Computed values

BaW2O6 (C2/m) / r2SCAN+U / shear modulus G 32 GPa / Young's modulus E 87 GPa